Task: estimate the PBEsol result for the (11-20) surface of Nb2CSb MAX phase (space group P63/mmc) (8.3 Å film).
Answer: surface energy 2.1 J/m²

Task: estimate the SevenNet-l3i5 (machine-learned potential) result for the (001) face of RuNi2Cu2 (space group C2/m) (slab thickness = 8.1 Å).
Answer: surface energy 1.8 J/m²

Q: What does PET-OMat-S (machine-learned potential) give for the (110) face of Cs2CaZnBr6 (space group Fm-3m) (slab thickness = 11.8 Å)?
A: The surface energy is 0.2 J/m².

Q: What does PET-OMAD-S (machine-learned potential) give for the (100) face of TiPdSi2 (space group Pmn2_1) (slab thickness = 5.9 Å)?
A: The surface energy is 1.4 J/m².

Q: What does PBE give for the (100) surface of PtPdGe2 (space group Pmn21) (7.4 Å film)?
A: The surface energy is 1.1 J/m².

Task: estimate the MACE-MPA-0 (machine-learned potential) result for the (100) face of MgZnO2 (space group Pmn2_1) (slab thickness = 8.3 Å).
Answer: surface energy 1.1 J/m²

Task: estimate the PBEsol result for the (100) face of Co2NiSi6 (space group I4/mmm) (slab thickness = 3.8 Å) (remark: doubtful: the cell's symmetry or starting geometry may have kept it from a lower structure).
Answer: surface energy 1.8 J/m²

Q: What does PBE give for the (110) face of Hf5C2N3 (space group I4/mmm) (slab thickness = 4.5 Å) (remark: doubtful: it includes the strain energy of another functional's geometry)?
A: The surface energy is 1.8 J/m².

Task: estimate the PBEsol result for the (10-10) face of Ti2Ga (space group P6_3/mmc) (slab thickness = 15.5 Å).
Answer: surface energy 2.3 J/m²

Q: What does PBE give for the (110) face of CoAl3 (space group P4/mmm) (slab thickness = 5.8 Å)?
A: The surface energy is 1.6 J/m².

Task: estimate the MACE-MPA-0 (machine-learned potential) result for the (110) face of LuTiN2 (space group P4/mmm) (slab thickness = 4.5 Å).
Answer: surface energy 1.0 J/m²

Q: What does PBEsol give for the (100) face of SrPbCuO3 (space group Imm2) (slab thickness = 5.3 Å)?
A: The surface energy is 1.1 J/m².

Task: estimate the LDA result for the (110) surface of V2MnFe (space group P4/mmm) (4.0 Å film) (remark: doubtful: it includes the strain energy of another functional's geometry).
Answer: surface energy 3.2 J/m²

Q: What does PET-OMAD-S (machine-learned potential) give for the (11-20) surface of B3P2Sb (space group P3m1) (8.5 Å film)?
A: The surface energy is 1.4 J/m².

Task: estimate the r2SCAN result for the (0001) face of alpha-Co (slab thickness = 10.1 Å).
Answer: surface energy 2.3 J/m²
Experiment gives Co (β (HCP), P63/mmc) a mean surface energy of 2.1 J/m².

Task: estimate the PBE result for the (010) face of TiPtSi (space group Pnma) (slab thickness = 3.8 Å).
Answer: surface energy 2.1 J/m²